DFT results

Compound & System & Functional & Remark & E$_b$(solute–V_Ni), neighbouring pair, positive for attraction [eV] & Vacancy exchange barrier with a neighboring Ni vacancy [eV] \\
\hline
substitutional Si on the Ni site in amorphous Ni$_{60}$Nb$_{40}$ & sample mean, one value per site & RPBE on r2SCAN geometries & not checked against measurements; a learned potential made the glass; only 2 sites gave a value; sites were chosen for an easy hop of the host's atom & 0.02 & 0.18 \\